Simulation summary

## L10 NiFe in P4/mmm, started as P4/mmm
GGA-PBEsol results
DOS within ~0.2 eV of E_F: 0.636 states/eV per atom
average Fermi velocity: 4.565 10⁵ m/s
spin polarization around the Fermi energy: -31.71 %
maximum spin magnetic moment on a single atom: 2.533 Bohr magnetons
measured: Fe0.5Ni0.5 (alloy, Fm-3m): ordered moment 2.6 μB (for Fe, neutron diffraction and magnetometry)

## HfSnO4 in P-4m2
PW91 results
remark: doubtful: it includes the strain energy of another functional's geometry
formation enthalpy: -2.5 eV per atom

## η-AuSn₄ in Ccce, orthorhombic
LAK results
DOS within ~0.2 eV of E_F: 0.381 states/eV per atom

## Mo1 N2 Ru1 in R3̄m, rhombohedral
r²SCAN results
DOS within ~0.2 eV of E_F: 0.728 states/eV per atom
average Fermi velocity: 4.483 10⁵ m/s

## ZnZrO3 in R3c
rigid-ion Morse (force field) results
volume: 12 Å3/atom

## Nb2O5 in Pbam, +0.75% biaxial strain in the (010) plane
GGA-PBE results
unit-cell parameter a: 5.769 angstrom
b-axis length: 12.05 angstrom
lattice constant c: 3.611 angstrom
theoretical density: 3.516 g/cm^3
average nearest-neighbor distance: 1.856 angstrom
shortest Nb–neighbor distance in the first coordination shell: 1.800 angstrom
measured: unstrained Nb2O5 (phase not stated): density 4.55 g/cm³

## vanadium dioxide(R)
r2SCAN+rVV10 results
DOS within ~0.2 eV of E_F: 0.448 states/eV per atom
spin polarization around the Fermi energy: 100 %
maximum spin magnetic moment on a single atom: 1.113 Bohr magnetons

## Mg2SbI in R3m
PBE+D3(BJ) results
remark: without LO-TO splitting
highest optical phonon frequency at Γ: 301 1/cm